Computed values

When Cu3CdS4 in P3m1, No. 156 is calculated with SevenNet-0 (machine-learned potential), the elastic modulus C44 is 9.66 GPa, the VRH Poisson's ratio is 0.415, the longitudinal sound velocity v_l (polycrystalline) is 4.432 km/s, the aggregate shear-wave velocity V_S is 1.693 km/s and the Θ_D (elastic) is 212.7 K.